First-principles data

formula & system & method & remark & Bader charge of Ru (ground state) [e] & Bader charge of Ru (with the core hole, counting its charge) [e] \\
\hline
bare Ru(0001) & surface Ru atom (bonded to 9 Ru, and to 2 C and Ru of the adsorbate; 0.2 Å above the adsorbate-free surface's top heavy atom) beside reacted (benzene)(1,3-cyclohexadiene)ruthenium (split into C12H13Ru (on Ru) and H (on Ru)), coverage 0.99 per nm² & r2SCAN on r2SCAN+rVV10 geometries & other products may be lower & 0.12 & -0.17 \\